First-principles data

| Compound | Symmetry | System | Theory | Mean U by linear response [eV] | Mean V to the ligands by linear response [eV] | D share of the valence-band top by PBEsol+U+V [%] |
|---|---|---|---|---|---|---|
| cubic Co3As2O6 | I-43m, no. 217 | element: Co | PBEsol+U+V | 7.80 | 1.22 | 10 |
| tetragonal MnVO4 | I41md, no. 109 | element: V | PBEsol+U+V | 7.10 | 1.51 | 1 |